## reaction Ru(C6H6)(chd)* → Ru(cyclo[CCHCHCHCHCH])(chd)* + H* on Ru(0001) precovered with 1.3 C6H6 per nm², 1.59 nm² cell, chd: 1,3-cyclohexadiene
RPBE//rev-vdW-DF2 results
remark: the barrier may be too high, as the path starts above the reactants' lowest state; the reactant is unbound in this method, so this means little
activation energy from the adsorbed reactant: 0.59 eV

## same-plane divacancy V_2S in freestanding 1L-GeS (puckered phase)
rev-vdW-DF2 results
remark: the same atoms are lower as another defect; not checked against measurements
E_bind for neutral pair from neutral constituents (> 0 is attractive): 0.28 eV

## interfacial O in the Cu(111)/Ti-TiN(111) coincidence interface (Ti-terminated TiN), A = 0.66 nm² per solute, coincidence lattice of 4:3 surface meshes, azimuthal rotation 30°, TiN strained by -2.4% and -2.4%
r²SCAN results
remark: not checked against measurements; an idealized interface, with no sites tried inside the TiN; the conductor would break within itself first
E_FS^seg, bulk Cu interstitial site to TiN fracture surface (negative if bound): -5.59 eV

## gaseous Ir(hfac)(C2H4)2⁻, doublet, anion of: bis(ethylene)(hexafluoroacetylacetonato)iridium
ωB97X-D3(BJ) results
Ir–O interatomic distance (central atom to ligand): 2.034 Å
Ir–C interatomic distance (central atom to ligand): 2.085 Å
C2H4-Ir-C2H4 angle: 97 degrees
smallest C2H4-Ir-O angle: 85 degrees
largest C2H4-Ir-O angle: 178 degrees
O-Ir-O bond angle: 93 deg

## tetragonal GeSi3 (P-4m2), interstitial Li atom (Li_i), atomically ordered alloy
r2SCAN with HSE06 band edges + a hydrogenic model with r2SCAN's band mass results
remark: a lower state may be missing; this method missed its lab check
transition level ε(+/0) measured from the VBM: 0.90 eV
transition level ε(+/0) measured down from the CBM: 0.03 eV

## cubic CoSi (cobalt monosilicide) (P213), Co-site Ru (RuCo)
GGA-PBEsol results
remark: not checked against measurements
defect formation energy relative to the lowest-energy Ru site at the Co-rich limit where a native defect becomes spontaneous: 0.00 eV
defect formation energy relative to the lowest-energy Ru site at the Si-rich limit where a native defect becomes spontaneous: 0.00 eV
ΔE_f relative to the most stable Ru site (midpoint chemical potentials): 0.00 eV

## reaction Al(CH3CH(CH2)CH3)(CH3CH(CH3)O)* → Al(CH3CH(CH3)O)* + CH3CH(CH2)CH3* on Al-terminated γ-TiAl(110)
RPBE//rev-vdW-DF2 results
activation energy from the adsorbed reactant: 0.89 eV

## Ga vacancy with added H near the interface of amorphous SiO2 on amorphous InGaZnO4 (model 2), z = 2.4 Å into amorphous InGaZnO4, with z = 0 at interface 1
r²SCAN results
remark: one site in one model; a metastable level in HSE06; the glass itself may hold the carrier; the defect moves or rebonds away from this site; includes a wider rearrangement of the stack; its depth differs with its charge; the same calculation in HSE06 missed its lab check
thermodynamic charge-state transition energy (0/-1) measured from the valence band top of amorphous InGaZnO4: 1.34 eV

## the reaction CH2CHCHCH2* → CH2CHCCH2* + H* on Mo(110)
RPBE//rev-vdW-DF2 results
remark: not checked against measurements
reaction energy at infinite separation of the adsorbed species: -0.54 eV

## wurtzite Al0.75Sc0.25N with Ga on 16.7% of the cation sites, (0001) film at +1% biaxial strain, one quasi-random Al28Sc12Ga8N48 cell
r2SCAN+rVV10 results
mean Born effective charge of N, ⊥ c: -2.72 e
Z*_33(N), mean, with axis 3 along c: -2.89 e

## gas-phase electron-impact dissociative ionization Cu(OH) + e⁻ → Cu⁺ + OH + 2e⁻
B2GP-PLYP-D3(BJ)//ωB97X-D3(BJ) results
remark: not checked against measurements
thermodynamic threshold (T = 0 K): 10.95 eV

## low-density amorphous InGaZnO4 (4.75 g/cm³), Zn atom (bonded to 4 O at 1.94 to 2.11 Å), melt-quench model no. 6, without defects
r²SCAN results
remark: such values missed their lab check; a learned potential made the glass; the sign means little, as η is near 1
C_Q(⁶⁷Zn): -21.5 MHz
electric field gradient asymmetry parameter: 0.92

## CH3 adsorbed on Co/Si-terminated CoSi2(110), in-plane cell area 1.21 nm²
rev-vdW-DF2 results
remark: not checked against measurements
integral adsorption energy per adsorbate at 11.5 nm⁻² (negative if bound): -1.68 eV

## monoclinic zirconia (P21/c), Zr-site Ir (IrZr), net charge -1 e
r²SCAN results
average Bader charge of 2 Zr atoms 3.4 Å from the defect center: 2.66 e
Bader effective charge of an individual O atom at a distance of 3.4 Å from the defect center: -1.30 e
Bader effective charge of an individual Zr atom at a distance of 3.6 Å from the defect center: 2.67 e
Bader effective charge of an individual Zr atom at a distance of 3.7 Å from the defect center: 2.65 e
Bader effective charge of an individual O atom at a distance of 3.7 Å from the defect center: -1.30 e
Bader effective charge of an individual Zr atom at a distance of 3.8 Å from the defect center: 2.65 e

## cubic ScAl (Pm-3m), Al vacancy defect (VAl)
PBEsol + dilute-defect thermodynamics with r2SCAN vibrations results
remark: the same calculation in r2SCAN missed its lab check on diffusion in compounds
log10 c_eq (per lattice site) at 400 °C, stoichiometric composition: -8.0
lg c_d at thermal equilibrium, 400 °C, +0.2 at.% Al off stoichiometry, c_d per lattice site: -9.7
lg c_d at thermal equilibrium, 400 °C, +0.2 at.% Sc off stoichiometry, c_d per lattice site: -6.2

## GaF3(01-12) (5-fold-coordinated site), ligand transfer F* + SiCl2(CH3)2 → Cl* + SiFCl(CH3)2, which hands Cl to a top Ga atom (originally bonded to 5 F), surface area of 2.01 nm² per cell
rev-vdW-DF2//r2SCAN+rVV10 results
remark: r2SCAN+rVV10 missed its lab check on barriers; the ligand ends on another atom
effective barrier including desorption, defined as the largest rise from any state to a later state: 0.63 eV

## tellurantimony (antimony telluride), Sb-site In (InSb)
r2SCAN+rVV10 results
Q_Bader(In), q = 0: 0.83 e

## NH3 on α-quartz SiO2(0001) with a surface F density of 9.7 nm⁻², adsorbed as the whole molecule, 0.70 per square nanometre
RPA+rSE@PBEsol//r2SCAN+rVV10 results
remark: not checked against measurements
adsorption energy, negative when adsorption is favourable: -0.63 eV

## a parallel bilayer of WS2 in AbA BcB stacking, under a vertical pressure of 8 GPa, sites lettered from the bottom, anions in capitals
rev-vdW-DF2 results
remark: not checked against measurements
VBM relative to the vacuum level above: -5.196 eV
conduction band edge with respect to the vacuum level above the slab: -4.291 eV

## a-In–Ga–Zn–O with cation ratio In:Ga:Zn = 1:4:1, O atom (bonded to 1 In and 2 Ga; 3.67 Å from the defect) at interstitial H (charge -1; as a hydroxyl; nearest metals Ga at 2.4 Å, Zn at 2.6 Å, In at 2.8 Å, In at 2.9 Å and Ga at 3.2 Å)
r²SCAN results
remark: such values missed their lab check; a learned potential made the glass; metals trap two of the electrons, and in HSE06 such forms are almost never as stable as charge +1
electric quadrupole coupling constant C_Q of the O-17 nucleus: 5.15 MHz
electric field gradient asymmetry parameter: 0.38

## HfZrO4 (Cmmm), Si on Hf's site
r2SCAN with HSE06 band edges + a polaron self-interaction correction results
remark: the host's gap may be too narrow; the carriers probably lie mostly on the host's atoms
transition level ε(+/0) measured from the VBM: 0.90 eV
transition level ε(+/0) measured down from the CBM: 4.40 eV

## MgO (magnesium oxide), Mg-site As (AsMg)
DD-RSH-CAM results
highest stable charge state: 3 e
lowest thermodynamically stable charge state: -3 e

## Si–Cl bond cleavage by OH⁻ in aqueous solution in the Si(OSiH3)(OH)2-Cl cluster model of SiO2 with residual Cl, with 3 extra water molecules treated explicitly, 1 mol L⁻¹ etchant, direct pathway involving no adduct
ωB97M-V/SMD//B3LYP-D4 results
remark: this method missed its lab check
Δ‡G at 25 °C (greatest increase from the reactants or any preceding local minimum): 45.3 kJ/mol
common logarithm of the transition-state theory (TST) rate per bond per second in 1 molar etchant at 25 °C: 4.9

## a-In–Ga–Zn–O with cation ratio In:Ga:Zn = 5:1:6, In atom (neighbours O at 2.07, 2.07, 2.08 and 2.15 Å; nearest metal In at 3.11 Å; 2.02 Å from the defect) at an O vacancy (charge +1; the missing O was bonded to 2 In and 2 Zn; nearest metals Zn at 2.0 Å, In at 2.0 Å, In at 2.1 Å, Zn at 2.2 Å and Zn at 3.1 Å)
r²SCAN results
remark: a learned potential made the glass; it may ionize in a larger cell; this form is never the stable one in HSE06
local s spin magnetization inside the PAW sphere: 0.010 electrons
α minus β p-electron population in the atom's PAW sphere: 0.007 electrons
net spin of d character in the atom's projector augmented-wave sphere: 0.005 electrons

## perovskite SrZrO3, (001) film at +2% biaxial strain, space group Pnma, pseudocubic axes a ≤ b
r2SCAN+rVV10 results
remark: not checked against measurements
unit cell parameter a: 4.182 Å
b lattice parameter: 4.182 Å
c-axis lattice constant: 4.046 Å
volume per formula unit: 70.77 Å3
mean bridging-anion bond angle between neighbouring octahedra: 156.5 deg

## Zn and Zr co-doped wurtzite GaN (16.7% and 16.7% of cation sites, respectively), fully relaxed, one Ga32Zn8Zr8N48 SQS, lowest unconstrained polarization switching pathway found for 48 f.u.
GGA-PBEsol results
remark: not checked against measurements
switching barrier E_b: 81.1 meV per formula unit

## gas-phase dissociative ionization e⁻ + SiCl3(OiPr) → SiCl3⁺ + OiPr + 2 e⁻
ωB97M-V//ωB97X-D3(BJ) results
remark: not checked against measurements
thermodynamic threshold (T = 0 K): 12.90 eV

## a free-standing (11-20) film of 10 cation layers cut from wurtzite (P63mc) ZnO, with 4 H2O taken up on each face per 29 Å² cell
PBEsol on r2SCAN+rVV10 geometries results
remark: the same calculation in r2SCAN+rVV10 missed its lab check
surface energy per unit area (mean of both faces, relative to the crystal and free H2O at 0 K): -0.93 J/m2
total-energy change on adsorption per H2O added to the pristine slab (negative if stabilizing): -0.899 eV

## gas-phase dissociative ionization e⁻ + Ti(C5Me5)(OMe)3 → Ti(C5Me5)(OMe)2⁺ + OCH3 + 2 e⁻
PBE0-D3(BJ)//ωB97X-D3(BJ) results
remark: not checked against measurements
thermodynamic threshold (T = 0 K): 9.31 eV

## the reaction WOCl4* + SiH3* → WOCl3* + SiH3Cl* on W(110)
r2SCAN+rVV10//rev-vdW-DF2 results
remark: this method puts whole depositions too far uphill
reaction energy at infinite separation of the adsorbed species: -0.42 eV

## substitutional chlorine impurity (Cl_O) in amorphous In-Ga-Zn-O of composition In:Ga:Zn = 3:1:1, O site originally coordinated by Ga (1.83 Å) and two In (2.07, 2.20 Å), E_F at the CBM, referenced to ½Cl2 and ½O2
HSE results
remark: a learned potential made the glass; not checked against measurements; one site in one model; includes a lasting rearrangement of the glass
formation energy in charge state -1: 3.49 eV

## reaction AlH(hfac)* → Al(hfac)* + H* on Rh(111), hfac: hexafluoroacetylacetonate
harmonic transition-state theory on r2SCAN+rVV10//rev-vdW-DF2 results
remark: the same calculation in rev-vdW-DF2 missed its lab check on barriers; the slab's lower magnetic state isn't used
decadic logarithm of the forward rate coefficient in s⁻¹ at 200 °C: 12.3
decadic logarithm of the forward rate coefficient in s⁻¹ at 300 °C: 12.6
decadic logarithm of the forward rate coefficient in s⁻¹ at 400 °C: 12.7
log10 of the backward rate constant in site⁻¹ s⁻¹ at 300 °C and unit coverages: 12.7